Simulation summary

With DFT-r2SCAN, we obtain for a neutral Se self-interstitial (Se(i)) in Y4ZnSe3 (Pm-3m) (32-atom cell, μi = μi(pure element)) (remark: doubtful: the k-mesh, or the interpolation on it, may be too coarse) a formation enthalpy of 0.18 eV.
With DFT-HSE06, we obtain for a Ca-on-Sr substitution (CaSr) (next to 4 Rh and 4 Si) in Sr2Rh2GeSi (P4mm) (substituted fraction x = 1/8) a substitution energy of -0.02 eV.
With HSE03, we obtain for a (111) film of CoPt3 (about 11 Å thick) a work function φ of 5.26 eV.
Calculations on an Ir2RhAl8(001) slab (Immm) (d_slab = 5.7 Å) with r2SCAN+SOC (remark: doubtful: it includes the strain energy of another functional's geometry) yield a surface energy of 1.82 J/m^2.
With DFT-PBEsol, we obtain for the neutral Br vacancy (VBr) in BaClBr (Pnma) (24-atom cell, μi = μi(pure element)) a formation enthalpy of 4.08 eV.
With AM05, we obtain for a Ba3Pd7In2(100) slab (C2/m) (d_slab = 4.7 Å) a calculated band gap of 0.00 eV.
With PET-OMat-S (machine-learned potential), we obtain for Sr2MoWO6 (C2/m) a volume of 13.6 Å3/atom.
Calculations on a scheelite CeNbO4(001) slab (d_slab = 11.2 Å) with DFT-HSE06 yield a net spin moment of 0.17 Bohr magnetons per atom.
Calculations on a Cu-on-Mg substitution (CuMg) (next to 9 In and 3 Mg) in Mg4In3 (P63/m) (substituted fraction x = 1/16) with DFT-HSE06 (remark: doubtful) yield a substitution energy of 0.44 eV.
Calculations on the (110) surface of Sb2Te3 (Fdd2) (9.5 Å film) with DFT-PBEsol yield a mean NN distance of 2.856 Å, a distance between the top and bottom atomic planes of the slab of 8.530 Å and a shortest interatomic distance of 2.821 Å.
Calculations on pyrite-type PtAs2 with TASK yield a mh* (harmonic average over directions) of 0.195 mₑ.
With HISS, we obtain for the neutral Si vacancy (VSi) (8-fold site) in BaPd6Si4 (P-6m2) (33-site supercell) a DOS within ~0.4 eV of EF of 0.290 states/eV per atom.
Calculations on the (11-20) surface of CuInS2 (R3m) (7.8 Å film) with DFT-HSE06 yield a calculated band gap of 1.32 eV. Measurements on CuInS2 (phase not stated) find a band gap of 1.55 eV (single crystal, 4.2 K, A exciton energy plus exciton binding energy, In-rich p-type, photoluminescence).
With BEEF-vdW, we obtain for a Lu2Cu2In(100) slab (P4/mbm) (d_slab = 7.2 Å) a work function φ of 3.53 eV.
With DFT-HSE06, we obtain for the (100) surface of Rh2In2Sn (P4/mbm) (3.5 Å film) a DOS within ~0.2 eV of EF of 0.510 states/eV per atom.
Calculations on a V2Ni13(001) slab (P-1) (d_slab = 12.3 Å) with DFT-r2SCAN yield a mean NN distance of 2.405 Å, a distance between the top and bottom atomic planes of the slab of 10.97 Å and a shortest interatomic distance of 2.358 Å.
With DFT-HSE06, we obtain for the (100) surface of LuScO3 (Pnma) (8.4 Å film) a calculated band gap of 4.45 eV.
Calculations on a neutral Cu interstitial in In2Al4P5Sb (P3m1) (36-atom cell) with DFT-HSE06 yield a highest spin moment of any atom of 0.076 μ_B.
Calculations on ThCr2Si2-type RbCo2Se2 (I4/mmm) with DFT-r2SCAN yield a volume of 21.9 Å3/atom.
Calculations on Co2Cu5Al5 (P3m1) with SevenNet-l3i5 (machine-learned potential) yield an elastic stiffness c44 of 50.17 GPa and a ν (Hill average) of 0.354.
Calculations on Ni2Ru2Co4Si3Ge (Pm) with PET-OMat-S (machine-learned potential) yield a formation energy from the elements of -0.36 eV/atom.
With DFT-HSE06, we obtain for a Sn-on-In substitution (SnIn) in Pd8In2Bi (Cmmm) (substituted fraction x = 1/6) a substitution energy of -0.17 eV.
With DFT-HSE06, we obtain for a neutral O interstitial in AmCl3 (P63/m) (24-atom cell) a net spin magnetisation per cell of 34 μ_B and a highest spin moment of any atom of 5.780 μ_B.
Calculations on a neutral Ge vacancy (site 1 of 4) in Y4Ge7 (P21) (44-atom cell, Y-rich) with PET-MAD-S 1.6 (machine-learned potential) (remark: doubtful) yield a formation enthalpy of -1.34 eV.